First-principles data

With rev-vdW-DF2, we obtain for adsorbed Cl atom on Co(0001) a shortest Cl-Co distance (adsorbate Cl, surface Co) of 2.33 Å.